With r²SCAN+rVV10, we obtain for Rb3PaSe4 (Cmmm) a bulk modulus K of 27 GPa.

Calculations on Ba3In2WO9 (P-3m1) with HSE06 hybrid DFT yield a formation energy from the elements of -2.38 eV per atom.